{"compound": "clean Ni(111) single-crystal surface", "system": "ordered monolayer of the thiol C10H5F17S (R-SH → RS* + ½ H2, R = 1H,1H,2H,2H-perfluorodecyl), molecular coverage 2.75 nm⁻², 1 per periodic cell", "method": "rev-vdW-DF2", "remark": "not checked against measurements", "reaction energy per molecule (from the uncoated surface and the gas, negative if favourable) [eV]": -2.35, "reaction energy per area (from the uncoated surface and the gas, negative if favourable) [eV/nm²]": -6.5, "work function of the uncoated surface [eV]": 5.36}
{"compound": "Ge(111), with one H on each top Ge atom", "system": "etch step Br2(g) → Br (on a further Ge) + Br (on a further Ge), with the surface's Ge-Ge and Ge-Ge parted, and Ge-H formed (the first reaction of Br2 near the Ge-Ge back bond of (*Ge)GeBr3), 1.25 nm² cell", "method": "r2SCAN+rVV10", "change in the cell's outward dipole (at the transition state, from the surface before the step) [e Å]": -0.55, "Hirshfeld charge of the reacting Ge atom (at the transition state) [e]": 0.01, "change in the cell's outward dipole (with the products adsorbed, from the surface before the step) [e Å]": -0.16}
{"compound": "hydroxylated monoclinic ZrO2(-111), with 4.5 bridging OH per nm²", "system": "reaction O-AlEt2* + H2O → O-AlEt(OH)* + C2H6 (co-reactant's ligand exchange; following O-H* + AlEt3 → O-AlEt2* + C2H6; the grafted Al is bonded to two O of the surface), lateral cell size 1.33 nm²", "method": "transition-state theory on RPBE//r2SCAN+rVV10", "remark": "r2SCAN+rVV10 missed its lab check on barriers; a higher saddle may lie on the way; a lower path may exist; the barrier may be largely the molecule's release from another site", "log10 of the rate of crossing the barrier in s⁻¹ (from the gas at 1 Torr, per free site, 400 °C)": -3.9, "log10 of the rate constant of crossing the barrier in s⁻¹ (from the adsorbed state, 100 °C)": -6.0, "log10 of the rate constant of crossing the barrier in s⁻¹ (from the adsorbed state, 200 °C)": -2.0, "log10 of the rate constant of crossing the barrier in s⁻¹ (from the adsorbed state, 300 °C)": 0.5, "log10 of the rate constant of crossing the barrier in s⁻¹ (from the adsorbed state, 400 °C)": 2.3}
{"compound": "hydroxylated monoclinic HfO2(-111), with 2.3 terminal OH and 2.3 bridging OH per nm²", "system": "C atom (in C6H14O3V; bonded to H, O and 2 C; one of 2 alike) of the adsorbed product of the step O-H* + VO(OiPr)3 → O-VO(OiPr)2* + iPrOH, coverage 0.76 per nm²", "method": "HSE06 ΔSCF on r2SCAN+rVV10 geometries", "remark": "its lab check passed, but had no case like this; the product may have lower forms", "core-level C 1s binding energy (from the vacuum level of the adsorbate-free surface, calibrated to one measured line) [eV]": 291.30}